First-principles data

When an Al2Se3 monolayer (α-In2Se3 prototype) (clamped-lattice coherent switching out of the fourfold-below, sixfold-above state, path coordinate s taken over all atoms) is calculated with r2SCAN+rVV10 (remark: not checked against measurements), the energy relative to the start at s = 2.14 Å is 144.0 meV per 5-atom cell and the energy relative to the start at s = 2.36 Å is 144.9 meV per 5-atom cell.